Calculated properties

LDA predicts that SnBr$_2$ (space group P$\bar{3}$m1) (remark: doubtful: it includes the strain energy of another functional's geometry) has a total energy with respect to the Pnma structure of 33.64 meV/atom.
PET-OMat-S (machine-learned potential) gives HfSe$_2$ (space group P6$_3$/mmc) (remark: doubtful: it includes the strain energy of another functional's geometry) a total energy with respect to the Pnma structure of -74.66 meV/atom.
SCAN+rVV10 predicts that CO2 (space group P42/mnm) has a total energy with respect to the Pnma structure of -4.88 meV/atom.
AM05 gives FeAl (space group R$\bar{3}$m) (remark: not the ground state; doubtful: it includes the strain energy of another functional's geometry) a total energy with respect to the Pnma structure of 129.2 meV/atom.
HSE03 gives TaPtSi (space group F$\bar{4}$3m) (remark: doubtful: it includes the strain energy of another functional's geometry) a total energy with respect to the Pnma structure of 441.7 meV/atom.
mBEEF gives LuFeSi (space group P4/nmm) (remark: doubtful: a missing or small moment may come from starting with too little spin, or none) a total energy with respect to the Pnma structure of -77.32 meV/atom.
HSE06 predicts that ZrPdSi (space group P63mc) (remark: doubtful: it includes the strain energy of another functional's geometry) has a total energy with respect to the Pnma structure of 133.2 meV/atom.
LDA gives rock-salt SnSe (space group Fm$\bar{3}$m) (remark: doubtful: it includes the strain energy of another functional's geometry) a total energy with respect to the Pnma structure of -6.90 meV/atom.